First-principles data

Calculations on O interstitial near the amorphous HfO2/amorphous InGaZn4O7 interface (2.8 Å into the amorphous InGaZn4O7 from interface 1, bonded to 1 In + 1 O + 1 Zn at charge +1, bonded to 1 Ga + 3 Zn at charge -2) with r²SCAN (remark: one site in one model; a metastable level in HSE06; the glass itself may hold the carrier; the defect moves or rebonds away from this site; its depth differs with its charge; the same calculation in HSE06 missed its lab check) yield a transition level above valence band of amorphous InGaZn4O7 (0/-1) of 1.02 eV and a transition level above valence band of amorphous InGaZn4O7 (-1/-2) of 0.82 eV.
Calculations on near-interfacial V_O in an amorphous Al2O3/InGaZn4O7 bilayer, both layers amorphous (within a-Al2O3, 1.9 Å beyond interface 1, first shell of 4 Al) with HISS (remark: one site in one model; one charge is only metastable; not converged with the cell's size; a lower structure may be missing; the same calculation in HSE06 missed its lab check) yield a transition level above valence band of amorphous InGaZn4O7 (+2/0) of 4.76 eV.